Task: estimate the r2SCAN+rVV10 result for the etch step *ReF5 + *F → ReF6(g) (the Re is an adatom, and takes F from the terrace) on Re(0001) + 8.6 F nm⁻² (terrace) (1.05 nm² cell) (remark: not checked against measurements).
Answer: activation energy 1.50 eV and backward barrier from the adsorbed product state 0.04 eV

Q: What does rev-vdW-DF2//r2SCAN+rVV10 give for the reaction O-H* + SiPh(OMe)3 → O-SiPh(OMe)2* + MeOH (first ligand exchange) on hydroxylated monoclinic HfO2(-111), with 2.3 terminal OH and 2.3 bridging OH per nm² (1.31 nm² cell) (remark: r2SCAN+rVV10 missed its lab check on barriers; a higher saddle may lie on the way; the saddle covers only a later part of the step)?
A: The forward barrier from the beginning of the reaction path is 0.67 eV, the saddle-point energy relative to the separated reactants is -1.27 eV, the backward barrier from the adsorbed products is 1.48 eV and the effective energy barrier including the desorption step (largest climb from any state to any later state) is 1.04 eV.

Q: What does RPBE//r2SCAN+rVV10 give for the etch step (*Si)2(*SiH)Si(OH) + H2O(g) + H2O(g) → (*Si)2Si(OH)2 + *SiH2 + H2O(g) (H2O breaking the Si-Si dimer bond, with a second H2O as the proton's relay) on Si(100) 2×1 with each dimer OH-capped on one atom and H-capped on the other, the OH-capped atoms all on the same side of the row (1.18 nm² cell) (remark: r2SCAN+rVV10 missed its lab check on barriers; a higher saddle may lie on the way)?
A: The activation energy from the adsorbed state is 2.04 eV, the transition-state energy vs. reactants at infinite separation is 1.40 eV and the backward barrier from the adsorbed product state is 1.63 eV.

Task: estimate the rev-vdW-DF2//r2SCAN+rVV10 result for the etch step (*N)2(*NH)Si(OH) + HF(g) → (*N)(*NH)SiF(OH) + *NH (HF breaking the Si-N back bond (to *N)) on OH/NH-terminated β-Si3N4(0001) (6.0 OH/nm², 6.0 NH/nm²) (1.50 nm² cell) (remark: r2SCAN+rVV10 missed its lab check on barriers; the surface is metastable, as it has a lower form).
Answer: activation energy from the adsorbed state 1.17 eV, relative TS energy (separated reactants = 0) 0.69 eV and activation energy of the reverse reaction 0.62 eV